Computed values

compound & space group & theory & excess of the least direct gap over the band gap by DD-r2SCANH [eV] \\
\hline
Y2PoO2 & I4/mmm & DD-r2SCANH with spin-orbit coupling & 0.71 \\
BiPO4 & I41/amd & DD-r2SCANH with spin-orbit coupling & 0.00 \\
CdK$_4$MgO$_4$ & I222, no. 23 & DD-r2SCANH with spin-orbit coupling & 0.11 \\
1T-S$_2$Si & P$\bar{3}$m1, no. 164 & DD-r2SCANH & 0.64 \\
brownmillerite Ba$_2$In$_2$O$_5$ & - & DD-r2SCANH with spin-orbit coupling & 0.00 \\